Computed values

When ZrSn2S5Se (P3m1) (-1.6% biaxial strain in the (0001) plane) is calculated with HSE06+D3(BJ), the calculated band gap is 0.98 eV.
We ran PBEsol on MnPd5 (Cmmm) and found that its net magnetic moment is 0.81 μB per atom.
When La2SbTe (P4/mmm) is calculated with r2SCAN, the resistivity from phonons at 300 K (in the basal plane) is 24.59 μΩ cm, the resistivity from phonons at 300 K (along c) is 22.90 μΩ cm, the electron-phonon coupling constant λ is 0.237 and the electrons' mean free path at 300 K is 9.777 nm.
We ran r2SCAN+rVV10 on HfZrSi (P4/nmm) and found that its density of states within about 0.2 eV of the Fermi level is 0.571 states/eV per atom.